First-principles data

- AuGe₃Sr₂ [Fmmm]: r2SCAN absorption of a small sphere in water (400 to 700 nm) 12 μm²/μm³, absorption of a small sphere in water (700 to 1350 nm) 7.0 μm²/μm³
- NbRhIrCu [F-43m]: r2SCAN absorption of a small sphere in water (400 to 700 nm) 7.9 μm²/μm³, absorption of a small sphere in water (700 to 1350 nm) 3.6 μm²/μm³